{"formula": "amorphous InGaZnO4", "case": "Ga atom (bonded to 4 O; 3.16 Å from the defect) at interstitial H (charge -1; as a hydroxyl; nearest metals Ga at 2.5 Å, Ga at 2.7 Å, In at 2.8 Å, Ga at 3.2 Å and Zn at 3.2 Å)", "xc": "DFT (r2SCAN)", "remark": "such values missed their lab check; a learned potential made the glass; it may ionize in a larger cell; metals trap two of the electrons, and in HSE06 such forms are almost never as stable as charge +1; includes a lasting rearrangement of the glass", "⁷¹Ga quadrupole coupling C_Q (eQV_zz/h) [MHz]": 21.0, "quadrupole asymmetry parameter η": 0.60}
{"formula": "the aqueous cleavage of the Al-O bond of Al(OH)2(H2O)-OAl(OH)2(H2O) (a cluster model of Al2O3) by H2PO4⁻", "case": "3 further explicit waters, etchant at 1 mol/L, a path on which the metal first binds the new group", "xc": "PBE0-D3(BJ)/SMD//B3LYP-D4", "remark": "this method missed its lab check; includes the metal's uptake of water; the metal may hold too few waters; forms with a further bridge, which can be much lower, were left out", "reactant-complex free energy at 25 °C, referenced to the free reactants [kJ/mol]": -27.0, "Gibbs free energy of the first transition state (Al-O bond formation) relative to the separated reactants at 25 °C [kJ/mol]": -9.8, "ΔG(INT) relative to isolated reactants (bond unbroken, new metal-bound group other than H₂O, T = 25 °C) [kJ/mol]": -55.9, "G_rel(TS2) at 25 °C (Al–O bond rupture, isolated reactants = 0) [kJ/mol]": -14.0, "free energy of the product complex with respect to the isolated reactants at 25 °C [kJ/mol]": -44.2}
{"formula": "MoO2F2(ads) → MoO2F(ads) + F(ads) on the Mo(111) surface", "xc": "r²SCAN+rVV10//rev-vdW-DF2", "remark": "this method puts whole depositions too far uphill", "Δ_rE for separately adsorbed species [eV]": -0.31}
{"formula": "ferroelectric orthorhombic ZrO2", "case": "Al at an interstitial site, chemical potentials referenced to the elemental phases", "xc": "hybrid DFT (HSE06)", "remark": "a lower state may be missing; not checked against measurements", "defect formation energy at mid-gap [eV]": -1.11, "lowest-formation-energy charge state at midgap [e]": 3, "formation energy at the VBM for charge state +3 [eV]": -9.40, "formation energy at the VBM for charge state +1 [eV]": -0.24, "formation energy at the VBM for charge state 0 [eV]": 4.48, "formation energy at the VBM for charge state -1 [eV]": 9.26}
{"formula": "gas-phase electron–GeF4(OH2) collision process yielding the GeF3(OH2)⁺ fragment ion, a neutral F atom and 2 free electrons", "xc": "PBE0-D3(BJ)//ωB97X-D3(BJ)", "remark": "not checked against measurements", "0 K thermochemical threshold energy [eV]": 12.78}
{"formula": "homogeneous gas reaction in which CuCl and Si2H6 swap ligands to yield CuH and SiH3SiH2Cl", "xc": "PBE0-D3(BJ)//ωB97X-D3(BJ)", "remark": "not checked against measurements; the saddle lies below the separated products", "H(TS) − H(separated reactants) at 298 K on the singlet (S = 0) surface [kJ/mol]": -1.8}
{"formula": "amorphous Ga2O3", "case": "O atom (bonded to 3 Ga; 3.06 Å from the defect) at interstitial H (charge -1; as a hydroxyl; nearest metals Ga at 2.4 Å, Ga at 2.6 Å, Ga at 2.7 Å, Ga at 2.8 Å and Ga at 2.9 Å)", "xc": "HSE06 on r²SCAN geometries", "remark": "such values missed their lab check; a learned potential made the glass; metals trap two of the electrons, and in HSE06 such forms are almost never as stable as charge +1; includes a lasting rearrangement of the glass", "¹⁷O quadrupolar coupling constant C_Q [MHz]": 6.26}
{"formula": "HBr adsorbed on bare Ni(111)", "case": "coverage 1.20 per nm², intact", "xc": "RPBE", "remark": "the same calculation in r2SCAN+rVV10 missed its lab check; at best metastable, as a reacted form is lower in r2SCAN+rVV10", "E_ad (negative values indicate attraction to the surface) [eV]": -0.03}
{"formula": "InCl3 adsorbate on a clean RuAl(110) substrate", "case": "coverage 1.00 per nm², reacted: split into InCl (on Ru) and 2 × Cl (on Al and Ru), 2 In-Cl bonds opened", "xc": "rev-vdW-DF2", "remark": "the same calculation in r2SCAN+rVV10 missed its lab check; counts from the monomer, though the vapour can be largely dimers", "reactive adsorption energy E_ads vs. gas-phase adsorbate (more negative = stronger binding) [eV]": -4.17}
{"formula": "diamond cubic Si", "case": "Mg on a lattice site, charge -1, spin 1/2, about C3v symmetry, nucleus: Si with 3 Si at 2.32 to 2.34 Å and 1 Mg at 2.51 Å, 4.17 Å from the atom with the most spin, mean of 3 alike", "xc": "DD-PBE0 on HSE06 geometries", "net spin within the atom's Voronoi cell [electrons]": 0.031}
{"formula": "Cu3Pt", "sg": "Pm-3m, no. 221", "case": "1/2[110](001) slip, glide plane in the 1.84 Å interlayer gap", "xc": "LDA on r²SCAN geometries", "remark": "not checked against measurements", "unstable SFE with out-of-plane relaxation only [mJ/m²]": 959, "generalized stacking fault energy (GSFE) at the end of the slip path, relaxed only normal to the fault plane [mJ/m²]": -15.6}
{"formula": "ZnTe", "sg": "F-43m, no. 216", "case": "Co substituting for Zn at the (111) coherent twin boundary, twinned by rotation, not reflection, net charge 0", "xc": "DFT (r2SCAN)", "Bader charge of Co at the site nearest the fault plane [e]": 0.60, "shortest interatomic distance from Co at the site adjacent to the fault plane (closest site) [Å]": 2.604, "Q_Bader(Co), far from the fault [e]": 0.60, "shortest bond length of Co in the bulk-like region away from the fault [Å]": 2.604, "defect relaxation volume away from the fault, in the bulk-like region [Å^3]": -3.7}
{"formula": "free-standing rutile (P42/mnm) SnO2(110) slab with 4 cation layers", "case": "2×1 cell, with 2 × (O replaced by 2 F) on each face per 43 Å² cell", "xc": "one-shot HSE06 on r²SCAN+rVV10 orbitals and geometries", "remark": "not checked against measurements; the k-mesh can miss a band edge", "average ionization potential of the two surfaces [eV]": 10.84}
{"formula": "gas-phase ion-pair formation e⁻ + SnCl2(NEtMe) → SnCl2⁻ + NEtMe⁺ (rearranged) + e⁻", "xc": "B2GP-PLYP-D3(BJ)//ωB97X-D3(BJ)", "remark": "not checked against measurements", "0 K thermochemical threshold energy [eV]": 4.68}
{"formula": "(Mg, Hf) co-doped layered hexagonal Al0.67Sc0.33N with 2.08% Mg and 2.08% Hf on the cation sites, layers held flat", "case": "zero stress, one Al30Sc16HfMgN48 special quasirandom structure (SQS)", "xc": "DFT-PBEsol", "remark": "not checked against measurements", "lattice constant a [Å]": 3.448, "c lattice parameter [Å]": 4.289}
{"formula": "cleavage of fluorine from surface-bound SiF4, with SiF3 and F both staying adsorbed, on NbSi2(10-12) terminated by silicon", "xc": "rev-vdW-DF2", "remark": "not checked against measurements", "Δ_rE for separately adsorbed species [eV]": -0.31}
{"formula": "breaking of the germanium-germanium bond in Ge(GeH3)F2-GeH3 (a molecular model of germanium) by liquid water", "case": "associative mechanism in pure water, 3 extra explicit H2O, alternative to the lowest-energy path found", "xc": "ωB97M-V/SMD//B3LYP-D4", "remark": "this method missed its lab check; ωB97M-V's barriers for Ge and SiGe are far above those from measured etch rates", "ΔG‡ at 25 °C (maximum rise in G from the reactants or any prior minimum) [kJ/mol]": 148.6}
{"formula": "amorphous SiO2 with 4.1 Si-CH3 groups/nm²", "case": "MoCl5 adsorbed, 1.45 nm² surface unit cell", "xc": "transition-state theory on optB88-vdW//r²SCAN+rVV10", "remark": "not checked against measurements; one patch of a glass that a learned potential made; the slab may have a lower form", "k_B T² d ln k_des/dT for molecular desorption at 250 °C [eV]": 0.59, "log10[k_des,mol (s⁻¹)] at 150 °C": 9.6, "log10[k_des,mol (s⁻¹)] at 250 °C": 11.0, "log10[k_des,mol (s⁻¹)] at 350 °C": 11.9, "log10[k_des,mol (s⁻¹)] at 450 °C": 12.5}
{"formula": "intermediate of the gas-phase ligand exchange Cu(dmap)2 + BH3 → CuH(dmap) + BH2OCH(CH2N(CH3)2)(CH3)", "case": "doublet, with both the old and the new bonds; dmap: 1-dimethylamino-2-propoxide", "xc": "ωB97X-D3(BJ)", "separation of the boron and oxygen atoms between which the reaction forms a bond [Å]": 1.48, "Mayer bond order for the boron–oxygen bond established in the course of the reaction": 0.88}
{"formula": "diamond-cubic Ge", "case": "Ga-vacancy complex (V(Ge)–Ga(Ge)), net magnetization 0 μB (q = -1), 1 μB (q = -2)", "xc": "HISS + one-dimensional multiphonon theory with HSE06 coupling", "remark": "the spin is unsure; such values missed their lab check badly, and real capture can be far faster", "electron capture cross-section σ_n at 300 K via direct multiphonon emission, defect charge q = -1 before capture [cm²]": 3.9e-22}
{"formula": "the second intermediate in the aqueous cleavage of the Si-O bond of Si(OH)3-OGa(OH)2(H2O) (a cluster model of a silicate of Ga) by water", "case": "3 further explicit waters, in pure water, associative path; at this point: adduct", "xc": "B3LYP-D4/C-PCM", "Si–O(leaving group) distance [Å]": 1.870}
{"formula": "HfO2/SiO2 doped with Al on (001)-oriented Si", "case": "Hf atom (bonded to 5 O at 1.93 to 2.21 Å; 0.5 Å into the amorphous SiO2 from the SiO2/HfO2 interface nearest the channel's upper face) in a stack", "xc": "r²SCAN ΔSCF on HSE06 geometries", "remark": "atoms' shifts narrowly missed their lab check; one small model of the interface; a final state kept from drawing electrons into an empty level; the frozen core made Hf's shifts 21% too large in test molecules; includes this model's interface dipole", "Hf 4f binding energy shift relative to the average inside the amorphous HfO2 [eV]": -0.52}
{"formula": "interstitial H in amorphous In-Ga-Zn oxide (In:Ga:Zn = 10:1:1)", "case": "177-atom sample no. 2, Fermi level at the conduction band minimum, against ½H2", "xc": "DD-PBE0", "remark": "a learned potential made the glass; not checked against measurements; includes a lasting rearrangement of the glass", "formation energy of a hydroxyl with two nearby trapped electrons at the most stable site in charge state -1 [eV]": 0.50}
{"formula": "rock-salt MgO", "case": "S incorporated on the O sublattice, most stable configuration of each charge state", "xc": "DD-r²SCAN", "remark": "not checked against measurements", "algebraically smallest eigenvalue of P_ij, the elastic dipole tensor, in the +2 charge state with E_F at the valence-band edge (positive if the crystal expands) [eV]": 12.8, "middle eigenvalue of the elastic dipole tensor, charge state +2, E_F at the valence band maximum (positive for lattice expansion) [eV]": 22.2, "P_max(q = +2, E_F = E_VBM), largest eigenvalue of the elastic dipole tensor (positive = expansion) [eV]": 35.0}
{"formula": "hydrogenated a-SiC containing 42 atom % H (Si40C44H60 supercell)", "case": "reaction Si-H + H2O → Si-OH + H2 of one molecule with one Si-H bond, one 1.48 Å bond sampled as typical, leaving H initially bonded to 1 Si, attacked Si lying 1.48 Å from its H neighbour and 1.85, 1.87 and 1.89 Å from its three C neighbours", "xc": "rev-vdW-DF2 on r²SCAN+rVV10 geometries", "remark": "barely checked against measurements; the glass is a bond-switching model; probably about 0.2 eV too low, to judge by coupled cluster on molecules", "TS energy (relative to the isolated molecule and bare glass) [eV]": 1.94, "energy barrier relative to the most stable pre-reaction complex at the bond [eV]": 2.20}
{"formula": "w-AlN:B with B at 8.33% of cation sites", "case": "(0001) film, -1% biaxial strain, one Al44B4N48 SQS", "xc": "r²SCAN+rVV10", "remark": "not checked against measurements", "open-circuit longitudinal sound velocity along the c axis [km/s]": 11.43}
{"formula": "gaseous HfCl4(CO)", "case": "name: carbonyltetrachlorohafnium", "xc": "B2GP-PLYP-D3(BJ)//ωB97X-D3(BJ)", "remark": "not checked against measurements", "vertical ionization energy [eV]": 11.56, "adiabatic IE [eV]": 10.58, "vertical first electron affinity [eV]": 0.74, "AEA [eV]": 1.83, "E(neutral) − E(anion) at the anion's equilibrium geometry [eV]": 2.76}
{"formula": "YAG (Y3Al5O12)", "sg": "Ia-3d, no. 230", "case": "P incorporated on the Al sublattice, Wyckoff position 24d, coordinated by 4 O at an average distance of 1.77 Å", "xc": "r²SCAN with HSE06 band edges", "remark": "a further charge may be stable", "highest stable charge q [e]": 2, "lowest charge state that is stable [e]": 0.00}
{"formula": "gas-phase dissociative electron attachment e⁻ + VO(OMe)2 → V(OMe)2 + O⁻", "xc": "B2GP-PLYP-D3(BJ)//ωB97X-D3(BJ)", "remark": "not checked against measurements", "0 K thermochemical threshold energy [eV]": 4.90}
{"formula": "dimerized (100) surface of Si0.5Ge0.5 with (2×1) periodicity and one hydrogen atom adsorbed on each dimer atom", "case": "surface Si atom (bonded to 2 Ge, and to 2 F of the adsorbate; level with the adsorbate-free surface's top heavy atom) beside reacted F2 (split into 2 × F (on Si)), at a coverage of 0.82/nm²", "xc": "HSE06 ΔSCF on r²SCAN+rVV10 geometries", "remark": "one random arrangement of the alloy; other products may be lower", "Si 2p3/2 binding energy (referenced to the vacuum level of the adsorbate-free surface, calibrated to one measured line) [eV]": 106.24, "Si 2p3/2 core-level shift with respect to the substrate line [eV]": 2.23}
{"formula": "a-Ta2O5 with a surface OH coverage of 4.7 per nm²", "case": "reaction Ru(EtCp)2 → Ru(EtCp)* + EtCp* (Ru(EtCp)2 = bis(ethylcyclopentadienyl)ruthenium), 1.27 nm² surface unit cell", "xc": "optB88-vdW//r²SCAN+rVV10", "remark": "not checked against measurements; one patch of a glass that a learned potential made; the slab has a lower form", "ΔE_rxn (separated reactants → adsorbed products) [eV]": 0.82}
{"formula": "Al(CH3)BrCl adsorbate on Al3Ta(110), Al-terminated", "xc": "r²SCAN+rVV10//rev-vdW-DF2", "remark": "the same calculation in rev-vdW-DF2 missed its lab check", "adsorption energy, with more negative values meaning stronger binding [eV]": -2.18, "E_form (ref. Al(s), HBr(g), CH4(g), HCl(g), H2(g)) [eV]": -3.73}